First-principles data

With LDA on r2SCAN+rVV10 geometries, we obtain for an MFM capacitor at V = 0 (film: Pca21 ZrO2 (001), both electrodes: W (110)) (8 cation planes thick, bcc W strained to fit the film, abrupt single-domain model, polarization counted from cubic fluorite, with 1/2 O added for each outermost cation at its top interface, at the top electrode) (remark: the same calculation in r2SCAN+rVV10 missed its lab check; includes any change in the interface's bonding) a change in the interfacial barrier EC − EF on ferroelectric switching (P away from minus toward the electrode) of 0.22 eV.
With PBEsol on r2SCAN+rVV10 geometries, we obtain for an MFM capacitor at V = 0 (film: Pca21 Hf0.5Zr0.5O2 (001), both electrodes: Al (111)) (8-cation-plane slab with ordered cations, fcc Al epitaxially strained to the slab, atomically abrupt contacts, no domain walls, zero of polarization at cubic fluorite) (remark: the same calculation in r2SCAN+rVV10 missed its lab check; the electrode is strained by up to 6.9%; includes any change in the interface's bonding) a change in the interfacial barrier EC − EF on ferroelectric switching (P away from minus toward the electrode) of -0.18 eV.
Calculations on a shorted capacitor of wurtzite Al0.86Sc0.14N (0001) between N-ended MoN(0001) electrodes (8 cation planes thick, ordered alloy with zigzag chains of the rarer cation, NiAs-type MoN strained to fit the film, abrupt single-domain model) with spin-polarized r2SCAN+rVV10 on geometries relaxed without spin (remark: the same calculation in r2SCAN+rVV10 missed its lab check; an electrode reconstructed; sensitive to spin; includes any change in the interface's bonding) yield a change in the interfacial barrier EC − EF on ferroelectric switching (P away from minus toward the electrode) of -0.92 eV.
Calculations on a shorted FeCAP made of (001)-oriented Pca21 Hf0.5Zr0.5O2 and (111)-oriented, titanium-terminated TiN electrodes (8 cation planes thick, ordered alloy, rock-salt TiN strained to fit the film, abrupt single-domain model, polarization counted from cubic fluorite, with 1/2 F added for each outermost cation at its top interface, at the bottom electrode) with r2SCAN+rVV10 (remark: this method missed its lab check; sensitive to spin; includes any change in the interface's bonding) yield a change in the interfacial barrier EC − EF on ferroelectric switching (P away from minus toward the electrode) of 0.54 eV and an effective charge-screening length l_eff of 0.046 Å.
With PBEsol with a finer k-mesh on r2SCAN+rVV10 geometries, we obtain for a shorted capacitor of polar (Pca21) HfO2 (001) between Ti-ended TiN(111) electrodes (8 cation planes thick, rock-salt TiN strained to fit the film, abrupt single-domain model, polarization counted from cubic fluorite, with 1/2 O added for each outermost cation at its top interface, at the top electrode) (remark: the same calculation in r2SCAN+rVV10 missed its lab check; includes any change in the interface's bonding) a change in the interfacial barrier EC − EF on ferroelectric switching (P away from minus toward the electrode) of 0.09 eV.
With r2SCAN+rVV10, we obtain for an MFM capacitor at V = 0 (film: Pca21 Hf0.5Zr0.5O2 (001), both electrodes: Mo (110)) (8 cation planes thick, ordered alloy, bcc Mo strained to fit the film, abrupt single-domain model, polarization counted from cubic fluorite, with Mo in place of all the outermost cations and 1 O added for each outermost cation at its top interface, at the top electrode) (remark: this method missed its lab check; sensitive to spin; includes any change in the interface's bonding) a change in the interfacial barrier EC − EF on ferroelectric switching (P away from minus toward the electrode) of 0.38 eV and an effective charge-screening length l_eff of 0.033 Å.
With TASK on r2SCAN+rVV10 geometries, we obtain for an MFM capacitor at V = 0 (film: Pca21 ZrO2 (001), both electrodes: Nb (110)) (8-cation-layer film, bcc-Nb strained to the film lattice, abrupt monodomain model, polarization referenced to the cubic fluorite phase) (remark: the same calculation in r2SCAN+rVV10 missed its lab check; includes any change in the interface's bonding) a change in the interfacial barrier EC − EF on ferroelectric switching (P away from minus toward the electrode) of 0.29 eV.
With PBEsol on r2SCAN+rVV10 geometries, we obtain for a polar Pca2_1 ZrO2(001) slab between two RuAl(110) electrodes held at the same potential (8-cation-layer monodomain film, abrupt interfaces, CsCl-type RuAl electrodes strained to match, cubic fluorite as the polarization reference) (remark: the same calculation in r2SCAN+rVV10 missed its lab check; includes any change in the interface's bonding) a change in the interfacial barrier EC − EF on ferroelectric switching (P away from minus toward the electrode) of -0.39 eV.